Calculated properties

r2SCAN+D3(BJ) predicts that Sr3Ag2In9 in C2/m has an electronic DOS in a window of about ±0.4 eV centered on the Fermi energy of 0.251 states/eV per atom. r2SCAN+SOC predicts that the (100) surface of tetragonal BaRuIrGe$_{2}$ in I$\bar{4}$m2 (8.5 Å film) has an electron affinity χ of 3.80 eV. DFT (PBEsol) predicts that the (010) surface of monoclinic HfTa$_{2}$MoC$_{4}$ in C2/m (7.9 Å film) has a surface energy γ of 3.45 J/m². DFT (PBEsol) predicts that a neutral Ba vacancy defect in tetragonal BaPd$_{3}$Ga$_{4}$ in P4/mmm (32-atom cell, from the pure elements) has an E$_{form}$ of 3.64 eV.